First-principles data

| Compound | Symmetry | Case | Method | Remark | Result |
|---|---|---|---|---|---|
| O vacancy close to the o-Hf0.5Zr0.5O2(100)/a-SiO2 heterointerface | - | 5.7 Å into the orthorhombic Hf0.5Zr0.5O2 from interface 2, at a site bonded to 2 Hf + 1 Zr | HISS | one site in one model; a metastable level in HSE06; the defect moves or rebonds away from this site; a nearby site is lower; a lower state of another sort isn't counted; the same calculation in HSE06 missed its lab check | E(+2/+1) − E_v, orthorhombic Hf0.5Zr0.5O2 5.89 eV |
| dititanium nitride | P42/mnm | Ta_Ti, rich limits set by the pure elements or spontaneous vacancies, ignoring other compounds | PBEsol on r2SCAN geometries | not checked against measurements | heat of solution of bulk tantalum at the Ti-rich limit 0.66 eV; heat of solution of bulk tantalum at the N-rich limit -1.55 eV |
| freestanding (100)-oriented ZrO2 thin film 6 cation layers thick, cut from the ferroelectric orthorhombic Pca2_1 phase | - | polar axis c, with 2 H2O taken up on each face per 26 Å² cell | one-shot HSE06 on r2SCAN+rVV10 orbitals and geometries | the same calculation in r2SCAN+rVV10 missed its lab check | surface energy γ (mean of both faces, relative to the crystal and free H2O at 0 K) -0.01 J m-2; adsorption energy per H2O relative to the bare film (negative if favorable) -1.109 eV |
| IGZO | P2/m | (W_In–V_Zn) defect complex, Ga and Zn ordered in rows, charge +2, spin 1/2, on the In site with 6 O at a mean 2.19 Å, about C1 symmetry, nucleus: Ga with 5 O at 1.87 to 2.18 Å, 1.87 Å from the atom with the most spin | r2SCAN on HSE06 geometries | not fully relaxed | ⁶⁹Ga quadrupole coupling constant -11.0 MHz; Voronoi spin population of the atom -0.011 electrons |